According to hybrid DFT (HSE06), a CuPtMg4(100) slab in I422 (12.8 Å slab) has a theoretical band gap of 0.00 eV.

According to hybrid DFT (HSE06), a NbTi(110) slab in P4/mmm (14.5 Å slab) has a theoretical band gap of 0.00 eV.

At the GW (G₀W₀@r²SCAN) level, PtSe in P42/m shows a theoretical band gap of 0.66 eV.

According to DFT (r2SCAN), a CuCoRu(10-10) slab in P-3m1 (4.5 Å slab) has a theoretical band gap of 0.00 eV.

At the DFT (LDA) level, the (100) surface of CsNaPo in P4/nmm (8.0 Å film) shows a theoretical band gap of 1.27 eV.

According to DFT-PBEsol, the (110) surface of niobium(III) oxide (Nb2O3) in C2/c (8.8 Å slab) has a theoretical band gap of 0.00 eV.

According to HSEsol, BiSrO2Br in P21/m has a theoretical band gap of 4.54 eV.

According to HSEsol+SOC, a BiMg8(001) slab in I4/mmm (8.9 Å slab) has a theoretical band gap of 0.00 eV.

According to DFT (r2SCAN), a Cu3Ag2Co(10-10) slab in P-3m1 (4.6 Å slab) has a theoretical band gap of 0.00 eV.

According to r²SCAN+rVV10, the (110) surface of Y3ScIn4 in P4/mmm (12.9 Å film) has a theoretical band gap of 0.00 eV.

At the rev-vdW-DF2 level, a RhSrKH6(110) slab in F-43m (8.1 Å slab) shows a theoretical band gap of 2.80 eV.

At the B3PW91 level, ScHOSe in P21/m shows a theoretical band gap of 2.74 eV.

According to DFT (r2SCAN), a monoclinic wolframite-type copper tungstate(001) slab in P2/c (5.0 Å slab) (remark: not the ground state) has a theoretical band gap of 1.13 eV. Experiment gives CuWO4 (phase not stated) a band gap of 2.3 eV (approximate, n-type).

At the HSE03 level, the (010) surface of RhPtGe2 in Pmn21 (16.6 Å film) shows a theoretical band gap of 0.00 eV.

According to BLYP, an Ir2Cr(10-10) slab in P-62m (18.5 Å slab) has a theoretical band gap of 0.00 eV.

At the optB88-vdW level, Pd2HfP2 in P-3m1 shows a theoretical band gap of 0.00 eV.

At the DFT-PBEsol level, GeBi3O7 in C2221 shows a theoretical band gap of 0.00 eV.

According to hybrid DFT (HSE06), an ordered LaIn0.5Ga0.5(110) slab in Fm-3m (16.2 Å slab) has a theoretical band gap of 0.00 eV.

At the hybrid DFT (HSE06) level, a HgCd5Te6(100) slab in C2 (6.9 Å slab) shows a theoretical band gap of 2.06 eV.

At the HSE12s level, an ordered YGa0.2Al0.8(110) slab in P4/mmm (5.0 Å slab) shows a theoretical band gap of 0.00 eV.

According to DFT (r2SCAN), CrTiLiNaSe4 in P2/m (remark: doubtful: the cells may be in different spin or electronic states, so their differences needn't come from the stated change) has a theoretical band gap of 0.00 eV.

According to hybrid DFT (HSE06), a Zn2AgSc(110) slab in F-43m (6.8 Å slab) has a theoretical band gap of 0.00 eV.

At the HISS level, the (110) surface of silicon (Si) in C2/m (10.8-Å-thick slab passivated with hydrogen) shows a theoretical band gap of 2.85 eV. In the lab, bulk Si (diamond, Fd-3m) shows a band gap of 1.11 eV (298 K).

At the hybrid DFT (HSE06) level, a Ga2V3TaC2(11-20) slab in P3m1 (7.4 Å slab) shows a theoretical band gap of 0.00 eV.